r2SCAN+rVV10 predicts that CaSc2O4(001) [Pnma] with an Au(100) [Fm-3m] overlayer (remark: this method failed a lab check: work of separation) has an interface separation energy of 1.12 J m-2. r2SCAN+rVV10 predicts that CuInSe2(101) [I-42d] with a TiS2(0001) [P-3m1] overlayer has an interface separation energy of 0.325 J m-2, a shortest interfacial contact distance of 2.22 Å and an interfacial dipole shift of 0.911 eV. r2SCAN+rVV10 gives HgCdTe2(112) [P-4m2] [zincblende (110)] with a Pb(111) [Fm-3m] overlayer (remark: this method failed a lab check: work of separation) an interface separation energy of 0.460 J m-2. r2SCAN+rVV10 predicts that BiVO4(010) [Pbcn] with a Pd(110) [Fm-3m] overlayer (remark: this method failed a lab check: work of separation) has an interface separation energy of 1.20 J m-2. r2SCAN+rVV10 gives P42/mnm GeO2(100) on P4/nmm PbBrF(001) an interface separation energy of 0.215 J m-2, a shortest interfacial contact distance of 3.23 Å and an interfacial dipole shift of 0.256 eV. r2SCAN+rVV10 gives IrP3(110) [Im-3] with a Gd3BiO3(100) [C2/m] overlayer an interface separation energy of 1.63 J m-2, a shortest interfacial contact distance of 2.00 Å and an interfacial dipole shift of -1.12 eV. r2SCAN+rVV10 gives SrN2O6(110) [Pa-3] with an Ag2F(01-11) [P-3m1] overlayer (remark: this method failed a lab check: work of separation) an interface separation energy of 0.442 J m-2. r2SCAN+rVV10 predicts that HgCdTe2(100) [P-4m2] [zincblende (110)] with a MnIr(112) [P4/mmm] overlayer, coincidence cell 2 (remark: this method failed a lab check: work of separation) has an interface separation energy of 1.94 J m-2. r2SCAN+rVV10 predicts that ZnSiN2(010) [Pna21] with a 4H SiC(11-20) overlayer has an interface separation energy of 4.67 J m-2, a shortest interfacial contact distance of 1.77 Å and an interfacial dipole shift of 0.847 eV. r2SCAN+rVV10 predicts that CdSnAs2(101) [I-42d] with a BN(110) [F-43m] overlayer, coincidence cell 2 has an interface separation energy of 0.332 J m-2, a shortest interfacial contact distance of 2.23 Å and an interfacial dipole shift of 0.411 eV. r2SCAN+rVV10 predicts that Fm-3m RbF(100) on Fd-3m Si(100) has an interface separation energy of 0.415 J m-2, a shortest interfacial contact distance of 2.27 Å and an interfacial dipole shift of -4.10 eV. r2SCAN+rVV10 gives InSe(0001) [R3m] with a SrSn(010) [Cmcm] overlayer (remark: this method failed a lab check: work of separation) an interface separation energy of 0.615 J m-2.